Computed values

Q: What does HSE06-D3(BJ)//r²SCAN+rVV10 with a ωB97M-V cluster correction give for the reaction O-H* + MoO2Cl2 → O-MoO2Cl* + HCl (first ligand exchange) on Si(111), with one OH on each top Si atom (1.15 nm² cell) (remark: not checked against measurements)?
A: The E_ads before reaction (negative = bound) is -1.04 eV, the E(separated products) − E(separated reactants) is -0.55 eV, the pre-desorption reaction energy, from separated reactants to adsorbed products is -0.89 eV and the product desorption energy is 0.35 eV.

Task: estimate the RPBE//r²SCAN+rVV10 result for the reaction O-Hf(NEtMe)3* + H2S → O-Hf(NEtMe)2(SH)* + HNEtMe (co-reactant's ligand exchange; following O-H* + Hf(NEtMe)4 → O-Hf(NEtMe)3* + HNEtMe; the grafted Hf is bonded to one O and one OH of the surface) on α-cristobalite SiO₂(101) surface with a single-silanol density of 4.9 nm⁻² (1.63 nm² cell) (remark: not checked against measurements).
Answer: E_ads before reaction (negative = bound) 0.08 eV, E(separated products) − E(separated reactants) -0.68 eV, energy of reaction from isolated reactants to isolated products, at the best site identified -0.99 eV, pre-desorption reaction energy, from separated reactants to adsorbed products -0.16 eV and product desorption energy -0.52 eV